| Formula | Space group | Case | Theory | Result | expt. |
|---|---|---|---|---|---|
| Al₂GaAs₃ | Cmc2₁ | - | r²SCAN | calculated widest gap in the density of states around EF 1.665 eV; calculated gap between the highest occupied and lowest unoccupied levels 1.665 eV | - |
| Ga₃Mo | P4₂/mnm | point defect Li_Ga (3-fold site), 1 in 24 | HSE | calculated widest gap in the density of states around EF 0.321 eV; calculated gap between the highest occupied and lowest unoccupied levels 0.321 eV | - |
| NbSc₂LiO₆ | R3 | point defect W_Nb, 1 in 4 | HISS | calculated widest gap in the density of states around EF 3.653 eV; calculated gap between the highest occupied and lowest unoccupied levels 2.434 eV; total spin magnetic moment of the cell 1 μ_B | - |
| ScBi2S4Br | C2/m | - | LDA | calculated widest gap in the density of states around EF 1.643 eV; calculated gap between the highest occupied and lowest unoccupied levels 1.643 eV | - |
| ilmenite SnCdO₃ | R3̄ | - | LDA | calculated widest gap in the density of states around EF 1.030 eV; calculated gap between the highest occupied and lowest unoccupied levels 1.030 eV | band gap 3.07 eV (ilmenite) |
| SnZn₂SiP₄ | I4̄ | - | MN15 | calculated widest gap in the density of states around EF 3.308 eV; calculated gap between the highest occupied and lowest unoccupied levels 3.308 eV | - |
| Zn₂CdMgO₄ | R3m | neutral point defect V_O (next to 1 Cd and 3 Mg), 32-atom cell | PBEsol+D3(BJ) | calculated widest gap in the density of states around EF 1.125 eV; calculated gap between the highest occupied and lowest unoccupied levels 1.125 eV | - |
| Pt₄HfS₄Se₆ | C2/m | - | vdW-DF-cx | calculated widest gap in the density of states around EF 0.236 eV; calculated gap between the highest occupied and lowest unoccupied levels 0.236 eV | - |